VFeSb in P-3m1, non-spin-polarized by DFT (PBE) -> density 8.49 g/cm³, cohesive energy 4.24 eV/atom, states at Fermi level 0.23 per eV per atom
TaSe2Cl2 in P-1 by r2SCAN+rVV10 -> formation energy -1.10 eV per atom